{"compound": "GeMg4Se8Si", "space_group": "#216", "method": "hybrid DFT (HSE06)", "energy relative to the composition-weighted average of Mg2SiSe4 and Mg2GeSe4 in their Fd-3m forms [meV per atom]": -0.910}